First-principles data

According to rev-vdW-DF2, H2(ads) on Al3Ti(110) (Al-term., 3.6 N(CH3)2/nm² preadsorbed) (in-plane cell area 1.4 nm²) has an intra-adsorbate H–H bond length of 0.75 Å.